Calculated properties

Formula	Space group	Theory	Theoretical E<sub>g</sub> (direct) [eV]
double perovskite TaLa<sub>2</sub>NaO<sub>6</sub>	-	hybrid DFT (HSE06)	5.85
ZnCu<sub>2</sub>O<sub>4</sub>	I4<sub>1</sub>/amd	DFT (r2SCAN)	0.84